HSE06 hybrid DFT predicts that a Si dangling bond (backed by three N) near the interface of SiO2 on Si3N4 (6.8 Å into the amorphous Si3N4 from interface 1) (remark: one site in one model; a metastable level; a nearby site is lower; a lower state of another sort isn't counted; this method missed its lab check) has a vertical CTL (0 → -1) referenced to the VBM of a-Si3N4 of 4.27 eV, a lattice relaxation energy following the vertical 0 → -1 transition of 1.01 eV, a vertical CTL (-1 → 0) referenced to the VBM of a-Si3N4 of 2.08 eV, a lattice relaxation energy following the vertical -1 → 0 transition of 1.17 eV and a ΔQ (0/-1) of 2.2 amu^½ Å.